Relaxed structures from a DFT study of Fe on Ga's site in InGaAs2 (P-4m2)

They can include metastable forms and reference structures, such as a clean host or a free molecule. Learned potentials proposed many of the starting structures, and made any amorphous part.

A periodic cell (As128FeGa63In64, charge -1, net moment 4 μB), relaxed in DD-r2SCAN (8% exact exchange):
256
Lattice="-16.5781 0 11.8196 16.5781 0 11.8196 0 16.5781 -11.8196" pbc="T T T"
As 0.004 14.506 -10.221
Ga -2.067 14.512 -8.864
Ga 2.07 14.49 -8.829
As 2.067 16.562 -7.54
In 0 8.282 -5.904
In -4.143 12.434 -5.911
In 0.001 12.43 -5.907
In 4.141 12.432 -5.908
In 0.028 16.561 -5.936
In 4.111 16.567 -5.939
As 0.002 6.213 -4.306
As -4.145 10.361 -4.316
As -0.002 10.357 -4.312
As 4.144 10.358 -4.313
As -8.289 14.505 -4.315
As -4.145 14.506 -4.317
As -0.006 14.503 -4.315
As 4.146 14.507 -4.318
As 8.287 14.507 -4.318
Ga -2.075 6.213 -2.951
Ga -6.217 10.361 -2.954
Ga -2.073 10.357 -2.952
Ga 2.072 10.355 -2.95
Ga 6.216 10.359 -2.953
Ga -10.36 14.509 -2.951
Ga -6.215 14.506 -2.956
Ga -2.072 14.502 -2.956
Ga 2.071 14.502 -2.962
Ga 6.213 14.504 -2.958
Ga 10.356 14.505 -2.957
Ga 2.072 6.202 -2.934
As -2.072 8.288 -1.591
As 2.072 8.286 -1.588
As -6.218 12.433 -1.593
As -2.075 12.431 -1.593
As 2.072 12.432 -1.595
As 6.217 12.433 -1.594
As -10.363 16.576 -1.591
In -0.018 0.029 0.027
In -0.012 4.112 0.03
In -8.289 8.29 0.002
In -4.144 8.286 0.003
In -0.001 8.279 0.008
In 4.145 8.281 0.007
In 8.288 8.287 0.002
In -12.434 12.444 0.008
In -8.291 12.437 0.003
In -4.146 12.432 0.002
In -0.001 12.433 -0.001
In 4.144 12.434 -0.001
In 8.288 12.433 0.001
In 12.433 12.436 0.002
As -4.178 2.071 1.593
As -0.017 2.068 1.63
As 4.16 2.077 1.63
As -8.292 6.215 1.593
As -4.144 6.214 1.595
As 0.006 6.214 1.599
As 4.139 6.217 1.599
As 8.289 6.215 1.595
As -12.435 10.36 1.594
As -8.291 10.362 1.597
As -4.144 10.36 1.597
As 0.001 10.363 1.594
As 4.144 10.364 1.594
As 8.287 10.361 1.596
As 12.434 10.362 1.596
As -12.441 14.509 1.599
As -8.29 14.508 1.595
As -4.143 14.508 1.593
As 0 14.509 1.592
As 4.142 14.51 1.592
As 8.285 14.508 1.593
As 12.433 14.507 1.595
Ga -2.089 2.071 2.92
Fe 2.072 2.072 2.955
Ga -6.217 6.213 2.953
Ga -2.065 6.209 2.955
Ga 2.073 6.232 2.99
Ga 6.21 6.211 2.955
Ga -10.366 10.361 2.958
Ga -6.217 10.361 2.955
Ga -2.069 10.361 2.958
Ga 2.072 10.38 2.958
Ga 6.213 10.362 2.958
Ga 10.361 10.361 2.955
Ga 14.508 10.361 2.958
Ga -10.369 14.513 2.955
Ga -6.218 14.51 2.953
Ga -2.07 14.508 2.955
Ga 2.071 14.516 2.956
Ga 6.213 14.509 2.955
Ga 10.36 14.509 2.953
As -2.073 0.005 4.312
As -6.219 4.143 4.316
As -2.07 4.138 4.311
As 6.216 4.14 4.312
As 2.076 4.161 4.28
As -10.364 8.287 4.317
As -6.217 8.288 4.314
As -2.07 8.288 4.315
As 2.073 8.322 4.318
As 6.215 8.289 4.315
As 10.36 8.288 4.314
As -14.507 12.401 4.318
As -10.365 12.434 4.315
As -6.218 12.435 4.314
As -2.071 12.436 4.317
As 2.072 12.449 4.318
As 6.214 12.437 4.317
As 10.361 12.435 4.314
As 14.506 12.433 4.315
In -8.29 0 5.911
In -4.137 -0.001 5.903
In 8.278 0 5.902
In -12.435 4.142 5.919
In -8.289 4.145 5.911
In -4.135 4.145 5.902
In 8.281 4.146 5.903
In 12.433 4.145 5.911
In 0.032 4.156 5.88
In 4.115 4.162 5.883
In -12.435 8.283 5.916
In -8.288 8.289 5.908
In -4.142 8.288 5.908
In 0.002 8.291 5.912
In 4.142 8.293 5.912
In 8.286 8.289 5.908
In 12.432 8.288 5.909
In -8.293 12.435 5.908
In -4.147 12.433 5.908
In 0 12.44 5.916
In 4.143 12.441 5.916
In 8.289 12.434 5.909
As -12.436 2.073 7.516
As -8.288 2.072 7.505
As -4.142 2.072 7.498
As 0.005 2.071 7.475
As 4.138 2.074 7.475
As 8.285 2.073 7.498
As 12.431 2.072 7.505
As -12.436 6.214 7.513
As -8.287 6.219 7.503
As -4.144 6.216 7.502
As -0.003 6.216 7.501
As 4.149 6.219 7.505
As 8.288 6.217 7.503
As 12.432 6.218 7.504
As -8.29 10.362 7.503
As -4.145 10.361 7.503
As -0.001 10.365 7.507
As 4.145 10.366 7.507
As 8.289 10.362 7.504
As -4.148 14.504 7.503
As 0.001 14.509 7.513
As 4.141 14.51 7.513
Ga -2.058 2.072 8.845
Ga 2.072 2.072 8.84
Ga 6.201 2.073 8.845
Ga -14.506 2.072 8.89
Ga -10.358 2.073 8.873
Ga -6.211 2.072 8.861
Ga 10.354 2.072 8.861
Ga 14.502 2.072 8.872
Ga -10.358 6.216 8.866
Ga -6.213 6.217 8.862
Ga -2.069 6.219 8.861
Ga 2.072 6.22 8.857
Ga 6.215 6.221 8.864
Ga 10.358 6.217 8.863
Ga -6.217 10.361 8.864
Ga -2.073 10.364 8.866
Ga 2.072 10.368 8.869
Ga 6.217 10.365 8.867
Ga -2.077 14.507 8.866
Ga 2.071 14.521 8.885
As -6.214 0 10.223
As -2.07 0.002 10.217
As 2.071 0.002 10.214
As 6.212 0.003 10.216
As 10.356 -0.001 10.223
As -6.213 4.145 10.223
As -2.069 4.142 10.216
As 2.072 4.143 10.214
As 6.213 4.143 10.217
As 10.357 4.145 10.223
As 14.506 4.147 10.229
As -10.359 4.15 10.225
As -10.362 8.289 10.227
As -6.217 8.289 10.226
As -2.074 8.29 10.225
As 2.072 8.291 10.225
As 6.218 8.292 10.227
As 10.361 8.289 10.227
As -6.218 12.433 10.226
As -2.073 12.434 10.227
As 2.071 12.437 10.232
As 6.215 12.435 10.228
As -2.075 16.573 10.225
As -14.505 4.139 10.255
In -12.423 0.033 11.85
In -8.288 0.003 11.818
In -4.139 0.001 11.814
In 0.002 0.001 11.811
In 4.14 0.001 11.811
In 8.281 0.001 11.814
In 12.429 0.002 11.817
In -12.417 4.116 11.846
In -8.286 4.143 11.817
In -4.138 4.144 11.814
In 0.003 4.144 11.811
In 4.141 4.144 11.811
In 8.282 4.143 11.814
In 12.431 4.141 11.818
In -4.145 8.29 11.821
In -0.001 8.289 11.819
In 4.144 8.29 11.819
In -0.002 12.441 11.827
As -8.257 2.073 13.412
As -4.13 2.072 13.411
As 0.004 2.072 13.409
As 4.139 2.073 13.409
As 8.273 2.072 13.411
As -4.142 6.215 13.412
As 0.001 6.213 13.411
As 4.143 6.214 13.411
As 0 10.358 13.413
Ga -10.346 2.074 14.74
Ga -6.199 2.073 14.772
Ga -2.063 2.072 14.774
Ga 2.072 2.072 14.775
Ga 6.206 2.072 14.774
Ga 10.342 2.072 14.772
Ga -6.217 6.214 14.772
Ga -2.07 6.214 14.775
Ga 2.072 6.207 14.775
Ga 6.214 6.214 14.775
Ga 2.071 10.343 14.778
As -10.365 0.007 16.13
As -6.216 0.001 16.136
As -2.07 0.001 16.138
As 2.071 0.005 16.14
As 6.212 0.001 16.138
As 10.358 0 16.136
As -6.214 4.144 16.136
As -2.069 4.143 16.138
As 2.072 4.14 16.14
As 6.213 4.143 16.138
As -2.071 8.286 16.137
As 2.071 8.273 16.138
In -4.146 0 17.73
In 0 0.003 17.738
In 4.143 0.004 17.738
In 0 4.141 17.738
As 0.001 2.072 19.335
As 2.07 0.006 22.075

A periodic cell (As128FeGa63In64, net moment 5 μB), relaxed in r2SCAN:
256
Lattice="-16.6122 0 11.8448 16.6122 0 11.8448 0 16.6122 -11.8448" pbc="T T T"
As 0 14.538 -10.244
Ga -2.077 14.536 -8.883
Ga 2.076 14.526 -8.876
In 0 8.304 -5.92
In -4.154 12.458 -5.923
In -0.001 12.457 -5.922
In 4.153 12.457 -5.922
In 0.014 16.609 -5.935
In 4.138 16.609 -5.935
As 0.001 6.228 -4.32
As -4.154 10.382 -4.323
As -0.001 10.381 -4.323
As 4.152 10.381 -4.323
As -8.308 14.536 -4.322
As -4.154 14.535 -4.325
As 0.001 14.536 -4.327
As 4.151 14.536 -4.327
As 8.306 14.535 -4.324
Ga -2.075 6.229 -2.958
Ga 2.076 6.225 -2.953
Ga -6.23 10.383 -2.961
Ga -2.077 10.383 -2.961
Ga 2.076 10.382 -2.96
Ga 6.229 10.383 -2.961
Ga -10.385 14.536 -2.958
Ga -6.23 14.535 -2.961
Ga -2.077 14.538 -2.964
Ga 2.076 14.535 -2.963
Ga 6.229 14.538 -2.963
Ga 10.382 14.536 -2.961
As -2.077 8.306 -1.597
As 2.076 8.305 -1.596
As -6.23 12.459 -1.598
As -2.076 12.461 -1.6
As 2.076 12.459 -1.599
As 6.228 12.46 -1.6
In -0.004 0.015 0.013
In -0.004 4.139 0.013
In 4.156 4.139 0.013
In -4.156 4.153 0.001
In -8.308 8.305 0
In -4.154 8.306 0.001
In -0.001 8.304 0.001
In 4.153 8.304 0.001
In 8.306 8.306 0.001
In -12.459 12.462 0.001
In -8.306 12.459 0.001
In -4.153 12.46 0
In -0.001 12.459 -0.001
In 4.152 12.459 -0.001
In 8.305 12.46 0
In 12.458 12.459 0.001
As -4.164 2.076 1.598
As 0.016 2.077 1.64
As 4.136 2.077 1.64
As -8.308 6.229 1.598
As -4.154 6.23 1.599
As 0 6.227 1.601
As 4.152 6.227 1.601
As 8.306 6.23 1.599
As -12.46 10.383 1.598
As -8.307 10.382 1.599
As -4.153 10.383 1.599
As -0.001 10.383 1.598
As 4.153 10.383 1.598
As 8.305 10.383 1.599
As 12.459 10.382 1.599
As -12.46 14.538 1.601
As -8.306 14.535 1.599
As -4.152 14.537 1.598
As 0 14.536 1.598
As 4.152 14.536 1.598
As 8.304 14.536 1.598
As 12.458 14.535 1.599
Ga -2.086 2.076 2.954
Fe 2.076 2.077 2.961
Ga -10.384 6.229 2.961
Ga -6.231 6.229 2.961
Ga -2.077 6.229 2.961
Ga 2.076 6.239 2.969
Ga 6.229 6.229 2.961
Ga 10.383 6.229 2.961
Ga -10.384 10.382 2.962
Ga -6.23 10.383 2.961
Ga -2.077 10.384 2.962
Ga 2.076 10.389 2.96
Ga 6.229 10.383 2.962
Ga 10.382 10.382 2.961
Ga 14.536 10.382 2.962
Ga -10.384 14.536 2.961
Ga -6.229 14.536 2.961
Ga -2.076 14.537 2.962
Ga 2.076 14.538 2.961
Ga 6.228 14.536 2.962
Ga 10.381 14.536 2.961
As -2.075 0.001 4.322
As 2.076 0.017 4.283
As 2.076 4.136 4.283
As -6.23 4.153 4.325
As -2.075 4.152 4.322
As 6.227 4.152 4.322
As -10.384 8.305 4.325
As -6.231 8.306 4.324
As -2.077 8.307 4.324
As 2.076 8.317 4.325
As 6.229 8.307 4.324
As 10.383 8.305 4.324
As -14.536 12.449 4.325
As -10.383 12.458 4.324
As -6.23 12.46 4.324
As -2.076 12.461 4.325
As 2.076 12.463 4.325
As 6.228 12.46 4.325
As 10.381 12.459 4.324
As 14.535 12.458 4.324
In -8.307 0 5.923
In -4.151 0 5.922
In 8.303 0 5.922
In -12.46 4.152 5.925
In -8.307 4.153 5.923
In -4.151 4.153 5.922
In 0.014 4.157 5.91
In 4.138 4.156 5.91
In 8.303 4.153 5.922
In 12.459 4.153 5.924
In -12.46 8.304 5.925
In -8.307 8.305 5.923
In -4.154 8.307 5.922
In -0.001 8.308 5.922
In 4.153 8.308 5.922
In 8.305 8.307 5.922
In 12.459 8.305 5.923
In -8.307 12.459 5.922
In -4.153 12.46 5.923
In 0 12.462 5.925
In 4.152 12.461 5.925
In 8.305 12.46 5.923
As -12.461 2.077 7.525
As -8.307 2.076 7.522
As -4.153 2.076 7.519
As 0.004 2.077 7.509
As 4.148 2.077 7.509
As 8.305 2.076 7.52
As 12.458 2.077 7.522
As -12.462 6.228 7.525
As -8.308 6.229 7.523
As -4.154 6.23 7.52
As 0.001 6.229 7.518
As 4.151 6.229 7.518
As 8.306 6.23 7.52
As 12.46 6.229 7.523
As -8.307 10.382 7.521
As -4.154 10.383 7.521
As -0.001 10.384 7.522
As 4.152 10.384 7.522
As 8.306 10.383 7.521
As -4.152 14.536 7.523
As 0.001 14.538 7.525
As 4.151 14.538 7.525
Ga -14.536 2.077 8.891
Ga -10.383 2.076 8.886
Ga -6.229 2.076 8.883
Ga -2.072 2.077 8.876
Ga 2.076 2.077 8.877
Ga 6.224 2.076 8.876
Ga 10.381 2.076 8.883
Ga 14.535 2.077 8.886
Ga -10.385 6.229 8.886
Ga -6.23 6.23 8.884
Ga -2.077 6.228 8.881
Ga 2.076 6.23 8.882
Ga 6.229 6.228 8.881
Ga 10.382 6.23 8.884
Ga -6.23 10.383 8.884
Ga -2.077 10.383 8.884
Ga 2.076 10.384 8.884
Ga 6.229 10.383 8.884
Ga -2.075 14.536 8.886
Ga 2.076 14.54 8.892
As -10.383 0.001 10.25
As -6.229 0 10.246
As -2.075 0.002 10.243
As 2.076 0.001 10.243
As 6.227 0.002 10.243
As 10.38 0 10.246
As -10.383 4.152 10.25
As -6.229 4.153 10.246
As -2.075 4.151 10.243
As 2.076 4.152 10.243
As 6.227 4.151 10.243
As 10.38 4.153 10.246
As 14.535 4.152 10.25
As -10.383 8.306 10.247
As -6.23 8.306 10.246
As -2.076 8.305 10.245
As 2.076 8.306 10.246
As 6.228 8.305 10.245
As 10.382 8.306 10.247
As -6.231 12.459 10.246
As -2.078 12.459 10.247
As 2.076 12.46 10.248
As 6.229 12.459 10.247
As -14.536 4.149 10.259
In -8.305 0 11.845
In -4.151 0.001 11.843
In 0.001 0 11.843
In 4.151 0 11.843
In 8.303 0 11.843
In 12.457 0 11.845
In -8.305 4.153 11.845
In -4.151 4.153 11.843
In 0.001 4.153 11.843
In 4.151 4.153 11.843
In 8.303 4.152 11.843
In -4.153 8.305 11.844
In -0.001 8.306 11.844
In 4.152 8.306 11.844
In -0.001 12.462 11.846
In -12.456 0.015 11.858
As -8.296 2.077 13.443
As -4.15 2.077 13.443
As 0.001 2.077 13.442
As 4.151 2.077 13.443
As 8.301 2.076 13.443
As -4.152 6.229 13.443
As 0 6.229 13.443
As 4.152 6.229 13.443
As -0.001 10.383 13.443
Ga -10.374 2.077 14.799
Ga -6.224 2.077 14.808
Ga -2.075 2.077 14.807
Ga 2.076 2.077 14.806
Ga 6.226 2.076 14.807
Ga 10.376 2.076 14.808
Ga -2.076 6.229 14.806
Ga 2.076 6.227 14.806
Ga 2.076 10.376 14.805
As -10.386 0.001 16.167
As -6.23 0 16.169
As -2.077 0 16.17
As 2.076 0.001 16.17
As 6.228 0 16.17
As 10.382 0 16.169
As -6.23 4.153 16.169
As -2.077 4.153 16.17
As 2.076 4.152 16.17
As 6.228 4.153 16.17
As -2.076 8.305 16.17
As 2.076 8.302 16.17
In -4.154 0 17.768
In -0.001 0.001 17.77
In 4.152 0.001 17.77
In -0.001 4.152 17.77
As 0 2.077 19.37
As -2.077 0.001 22.095
As 2.076 0.005 22.104

A periodic cell (As128FeGa63In64, charge -1, net moment 4 μB), relaxed in r2SCAN:
256
Lattice="-16.6122 0 11.8448 16.6122 0 11.8448 0 16.6122 -11.8448" pbc="T T T"
As 0.006 14.539 -10.241
Ga -2.07 14.543 -8.883
Ga 2.077 14.527 -8.847
In 0.034 16.603 -5.954
In 4.12 16.598 -5.952
In 0.001 8.3 -5.917
In -4.15 12.46 -5.925
In 0.003 12.457 -5.921
In 4.151 12.456 -5.92
As 0.001 6.226 -4.314
As -4.154 10.383 -4.325
As -0.001 10.379 -4.321
As 4.153 10.378 -4.321
As -8.305 14.534 -4.324
As -4.152 14.536 -4.326
As -0.002 14.538 -4.329
As 4.156 14.535 -4.326
As 8.305 14.536 -4.325
Ga -2.08 6.227 -2.958
Ga -6.23 10.383 -2.962
Ga -2.077 10.38 -2.96
Ga 2.076 10.376 -2.957
Ga 6.229 10.379 -2.959
Ga -10.38 14.538 -2.958
Ga -6.226 14.535 -2.963
Ga -2.073 14.534 -2.966
Ga 2.076 14.532 -2.969
Ga 6.227 14.532 -2.964
Ga 10.379 14.535 -2.962
Ga 2.076 6.215 -2.941
As -2.077 8.306 -1.596
As 2.076 8.303 -1.592
As -6.23 12.459 -1.598
As -2.078 12.459 -1.599
As 2.076 12.458 -1.6
As 6.23 12.457 -1.598
As -10.383 16.608 -1.596
In -0.01 0.035 0.032
In -0.015 4.121 0.03
In 4.162 4.118 0.032
In -8.308 8.307 0.001
In -4.154 8.304 0.002
In -0.002 8.297 0.008
In 4.153 8.296 0.008
In 8.305 8.303 0.003
In -12.459 12.468 0.008
In -8.307 12.462 0.002
In -4.153 12.459 0.001
In 0 12.459 -0.001
In 4.152 12.458 -0.001
In 8.305 12.458 0.002
In 12.459 12.463 0.003
As -4.183 2.077 1.598
As 0.002 2.08 1.646
As 4.15 2.073 1.646
As -8.31 6.228 1.597
As -4.154 6.228 1.6
As 0.005 6.228 1.603
As 4.146 6.226 1.604
As 8.305 6.227 1.6
As -12.46 10.38 1.598
As -8.308 10.383 1.6
As -4.153 10.383 1.6
As 0 10.385 1.598
As 4.151 10.384 1.598
As 8.304 10.382 1.601
As 12.46 10.383 1.601
As -12.465 14.537 1.603
As -8.307 14.537 1.6
As -4.151 14.538 1.597
As 0.001 14.539 1.596
As 4.151 14.539 1.596
As 8.303 14.538 1.597
As 12.459 14.538 1.6
Ga -2.086 2.078 2.925
Fe 2.076 2.077 2.961
Ga -6.231 6.227 2.959
Ga -2.071 6.223 2.961
Ga 2.075 6.239 2.998
Ga 6.221 6.222 2.961
Ga -10.386 10.382 2.964
Ga -6.23 10.383 2.961
Ga -2.074 10.383 2.964
Ga 2.075 10.399 2.965
Ga 6.225 10.383 2.964
Ga 10.382 10.383 2.961
Ga 14.539 10.383 2.964
Ga -10.39 14.542 2.961
Ga -6.23 14.539 2.959
Ga -2.074 14.539 2.961
Ga 2.076 14.545 2.962
Ga 6.226 14.538 2.961
Ga 10.382 14.539 2.959
As -2.074 0.007 4.319
As 2.079 0.003 4.277
As -2.076 4.148 4.319
As 6.225 4.146 4.319
As -6.233 4.153 4.325
As 2.073 4.15 4.277
As -10.385 8.303 4.326
As -6.23 8.305 4.323
As -2.076 8.306 4.323
As 2.075 8.335 4.325
As 6.226 8.305 4.323
As 10.381 8.305 4.322
As -14.535 12.43 4.325
As -10.385 12.459 4.323
As -6.23 12.46 4.323
As -2.075 12.462 4.326
As 2.076 12.474 4.327
As 6.227 12.462 4.325
As 10.383 12.46 4.322
As 14.538 12.46 4.323
In -8.306 0 5.923
In -4.143 0 5.915
In 8.296 -0.001 5.915
In -12.461 4.15 5.931
In -8.307 4.153 5.924
In -4.145 4.154 5.915
In 0.031 4.167 5.893
In 4.118 4.163 5.89
In 8.295 4.153 5.915
In 12.458 4.153 5.924
In -12.461 8.299 5.929
In -8.306 8.305 5.922
In -4.151 8.306 5.921
In 0.001 8.31 5.924
In 4.149 8.308 5.924
In 8.302 8.305 5.92
In 12.457 8.306 5.921
In -8.309 12.459 5.921
In -4.154 12.46 5.922
In 0 12.466 5.929
In 4.151 12.465 5.928
In 8.307 12.459 5.921
As -12.462 2.076 7.533
As -8.305 2.076 7.523
As -4.15 2.077 7.515
As 0.005 2.078 7.491
As 4.146 2.075 7.491
As 8.302 2.076 7.515
As 12.457 2.077 7.523
As -12.462 6.225 7.531
As -8.306 6.23 7.522
As -4.154 6.23 7.519
As -0.005 6.23 7.519
As 4.154 6.227 7.516
As 8.304 6.229 7.519
As 12.457 6.231 7.521
As -8.307 10.382 7.521
As -4.154 10.383 7.521
As -0.001 10.387 7.524
As 4.153 10.386 7.524
As 8.306 10.382 7.52
As -4.154 14.535 7.522
As 0.002 14.54 7.531
As 4.15 14.539 7.53
Ga -14.536 2.077 8.909
Ga -10.38 2.076 8.892
Ga -6.224 2.076 8.88
Ga -2.062 2.077 8.863
Ga 2.076 2.077 8.859
Ga 6.214 2.076 8.863
Ga 10.375 2.077 8.88
Ga 14.532 2.077 8.892
Ga -10.382 6.225 8.889
Ga -6.227 6.23 8.882
Ga -2.075 6.233 8.881
Ga 2.075 6.233 8.876
Ga 6.225 6.231 8.879
Ga 10.378 6.23 8.882
Ga -6.23 10.383 8.884
Ga -2.078 10.387 8.886
Ga 2.076 10.389 8.888
Ga 6.229 10.386 8.885
Ga -2.079 14.54 8.889
Ga 2.076 14.551 8.904
As -6.226 -0.001 10.244
As -2.073 0.003 10.237
As 2.076 0.002 10.235
As 6.225 0.002 10.237
As 10.379 0 10.244
As -6.227 4.153 10.244
As -2.074 4.151 10.237
As 2.076 4.151 10.235
As 6.225 4.15 10.237
As 10.378 4.154 10.244
As 14.534 4.157 10.249
As -10.384 8.305 10.249
As -6.231 8.306 10.248
As -2.079 8.308 10.247
As 2.076 8.307 10.245
As 6.229 8.306 10.245
As 10.382 8.306 10.247
As -6.23 12.459 10.248
As -2.076 12.461 10.249
As 6.229 12.459 10.248
As -14.538 4.147 10.276
As -10.386 4.154 10.251
As 2.076 12.463 10.252
In -8.303 0.002 11.843
In -4.147 0.001 11.839
In 0.003 0.001 11.836
In 4.149 0 11.837
In 8.299 0.001 11.839
In 12.456 0.003 11.844
In -8.305 4.15 11.844
In -4.147 4.152 11.839
In 0.002 4.153 11.836
In 4.149 4.152 11.836
In 8.298 4.152 11.839
In 12.455 4.151 11.843
In -4.153 8.307 11.846
In -0.001 8.307 11.844
In 4.152 8.306 11.844
In -12.445 0.032 11.875
In -0.001 12.47 11.853
As -8.278 2.076 13.443
As -4.139 2.076 13.441
As 0.004 2.077 13.439
As 4.148 2.076 13.439
As 8.291 2.077 13.441
As -4.151 6.227 13.442
As 0 6.227 13.441
As 4.151 6.226 13.441
As 0.001 10.381 13.443
Ga -10.374 2.076 14.77
Ga -6.214 2.076 14.803
Ga -2.068 2.077 14.806
Ga 2.076 2.077 14.806
Ga 6.22 2.076 14.806
Ga 10.365 2.077 14.803
Ga -6.23 6.226 14.804
Ga -2.075 6.227 14.806
Ga 2.076 6.22 14.807
Ga 6.226 6.227 14.806
Ga 2.076 10.366 14.809
As -10.385 0.005 16.164
As -6.228 0 16.17
As -2.074 0.002 16.172
As 2.076 0.005 16.173
As 6.226 0.001 16.172
As 10.381 0.001 16.17
As 2.076 4.148 16.173
As -6.229 4.152 16.169
As -2.074 4.152 16.172
As 6.225 4.152 16.172
As -2.075 8.304 16.17
As 2.076 8.292 16.171
In -4.154 0 17.769
In 0 0.004 17.776
In 4.152 0.003 17.776
In 0 4.15 17.776
As 0.001 2.077 19.378
As -2.075 -0.001 22.096
As 2.077 0.006 22.121
